With HSE06 hybrid DFT, we obtain for a Lu dopant on a Hf site neighboring a S dopant on an O site (LuHf–SO) in monoclinic HfO2 in P21/c (lowest-energy structure taken separately for each charge) (remark: not checked against measurements) a relaxation volume (charge +3, Fermi level at the valence band top) of 11.7 Å³, a relaxation volume (charge +3, Fermi level at the conduction band bottom) of 11.9 Å³, a slope of the formation energy with tensile biaxial strain in the (001) plane (charge +3, Fermi level at the valence band top) of -254 meV/% and a slope of the formation energy with tensile strain under uniaxial stress along [100] (charge +3, Fermi level at the valence band top) of -39 meV/%.
Calculations on an O atom (bonded to 2 In and 2 Zn at 2.02 to 2.26 Å) in amorphous mixed oxide of indium, gallium and zinc in the atomic proportions 4:1:1 (defect-free, melt-quenched sample 7) with LAK on r2SCAN geometries (remark: such values missed their lab check; a learned potential made the glass) yield a quadrupole coupling C_Q of ¹⁷O of 2.92 MHz.
Calculations on an unsupported nanowire of diameter 0.57 nm with its axis along [010], made of PdSi in Pnma (6-atom Pd3Si3 repeat unit, axial transport at 300 K) with PBEsol on rescaled r2SCAN geometries (remark: not checked against measurements; gapped, so only thermal carriers conduct and the value is very unsure) yield a ballistic conductance of 1.34 G₀, a ballistic conductance per cross-sectional area of 0.409 ×10¹⁵ S/m², a ratio to the bulk's ballistic conductance per area of 0.820 and a ratio to the bulk's conductivity (at the same constant relaxation time) of 0.378.
With harmonic transition-state theory on optB88-vdW//rev-vdW-DF2, we obtain for bond scission SiHCl3* → SiCl3* + H* on Ru/Si-terminated CsCl-structure RuSi(110) bearing 2.1 coadsorbed trimethylenemethane per nm² (0.97 nm² cell, tmm: trimethylenemethane) (remark: the same calculation in rev-vdW-DF2 missed its lab check on clean surfaces' barriers; it may split as it lands; a lower path may have been missed; may be too fast, as any rise to the separated fragments isn't counted) a log10 of the forward rate constant in s⁻¹ (200 °C) of 10.4, a log10 of the forward rate constant in s⁻¹ (300 °C) of 10.6 and a log10 of the forward rate constant in s⁻¹ (400 °C) of 10.8.
With HSE06 hybrid DFT, we obtain for H interstitial near SiO2 on both polar faces of GaN (Ga-face (0001) GaN against a-SiO2, interface 1, 1.8 Å into the amorphous side, neighbours 1 O (charge +1) or 1 Si (charge -1)) (remark: one site in one model; includes a wider rearrangement of the stack; its depth differs with its charge; this method missed its lab check; includes rebonding) a mass-weighted displacement ΔQ between the charge states (+1/-1) of 15.7 amu^½ Å.
With r2SCAN+rVV10, we obtain for HF/fluorinated Y2O3(111) (bixbyite, 4.1 HF per nm² adsorbed on a surface with 3.1 bridging F per nm²) (surface unit cell of 1.94 nm²) (remark: a rebuilt layer, which a real surface needn't reach) a mean Bader charge before the modification (surface Y bonded to 1 F of the added atoms) of 2.22 e, a mean Bader charge after the modification (surface Y bonded to 1 F of the added atoms) of 2.26 e, a mean length of the intact back bonds to F, O before the modification (surface Y bonded to 1 F of the added atoms) of 2.282 Å and a mean length of the intact back bonds to F, O after the modification (surface Y bonded to 1 F of the added atoms) of 2.325 Å.
Calculations on V_N defect in the interface region of Al2O3 on Al0.25Ga0.75N(0001) (1.5 Å inside Al0.25Ga0.75N from interface 1, Al2O3/Al0.25Ga0.75N on the (0001) Ga face) with TASK (remark: one site in one model; a metastable level in HSE06; the defect moves or rebonds away from this site; includes a wider rearrangement of the stack; an unsure charge correction; the same calculation in HSE06 missed its lab check) yield a transition level above valence band of Al0.25Ga0.75N (+2/+1) of 1.31 eV.
Calculations on an unsupported nanowire of diameter 0.82 nm with its axis along [10-10], made of NbSi2 in P6222 (Nb10Si20 per period, 30 atoms in total) with PBEsol on rescaled r2SCAN geometries (remark: its moments gain little, and may vanish with more k-points) yield a density of states at the Fermi level of 0.976 states/(eV atom).
Calculations on an In atom (bonded to 5 O and 1 H; to 6 O without the defect; 2.10 Å from the defect) at an O vacancy holding two H (charge +2; as one H on metal and a hydroxyl; the missing O was bonded to 3 In and 1 Ga; nearest metals Ga at 1.8 Å, In at 2.2 Å, In at 2.5 Å, In at 2.8 Å and In at 3.6 Å) in amorphous mixed oxide of indium, gallium and zinc in the atomic proportions 10:1:1 with LAK on r2SCAN geometries (remark: such values missed their lab check, which had only other elements; a learned potential made the glass; includes a lasting rearrangement of the glass) yield a quadrupole coupling C_Q of ¹¹⁵In of -151 MHz.
With HSE06 hybrid DFT, we obtain for Mg on Si's site next to Ti on Si's site in beta-Si3N4 in P63/m (in its lowest form at each charge) (remark: the supercell may bias an open shell's anisotropy; not checked against measurements) a slope of the formation energy with tensile biaxial strain in the (001) plane (charge -1, Fermi level at the valence band top) of -359 meV/%, a slope of the formation energy with tensile strain under uniaxial stress along [100] (charge -1, Fermi level at the valence band top, minimum over orientations) of -127 meV/% and a slope of the formation energy with tensile strain under uniaxial stress along [100] (charge -1, Fermi level at the valence band top, maximum over orientations) of -84 meV/%.
Calculations on a Ga dopant on an Al site neighboring a Mg dopant on an Al site (GaAl–MgAl) in theta-Al2O3 (charge 0, spin 1/2, on the Al site with 4 O at a mean 1.77 Å and the Al site with 6 O at a mean 1.93 Å, about C1 symmetry, nucleus: O with 3 Al at 1.76 to 1.90 Å, 2.92 Å from the atom with the most spin) with HSE06 hybrid DFT (remark: HSE06, which gave the structure, may spread the hole too far) yield an isotropic ¹⁷O hyperfine coupling a of -6.77 MHz, an axial ¹⁷O hyperfine coupling b (A∥ = a + 2b) of -7.09 MHz, a quadrupole coupling eQVzz/h of ¹⁷O of 2.41 MHz, a field-gradient asymmetry η of 0.26, a net spin on the atom (in its Voronoi cell) of 0.038 electrons and a net s spin on the atom (in its PAW sphere) of 0.001 electrons.
Calculations on a pair of carbon and oxygen interstitials in Mo in Im-3m (108-site cell, d(C–O) = 3.81 Å, 1 host neighbor in common, CN(C–Mo) = 6, CN(O–Mo) = 4) with RPBE on rescaled r2SCAN geometries (remark: not checked against measurements; the interaction reaches far, so further shells and periodic images may matter) yield a binding energy (positive if they attract) of 0.341 eV.